{"formula": "Al1 Cr1 Mn1", "sg": "I4mm", "case": "Fe_Cr defect, on 1 of 9 sublattice sites", "xc": "PET-OMat-S (machine-learned potential)", "substitutional energy [eV]": -0.04}